Calculated properties

Within DFT-PBEsol, RaSrF2 (R-3m) (remark: without LO-TO splitting) is found to have a highest zone-center phonon frequency of 280 cm⁻¹.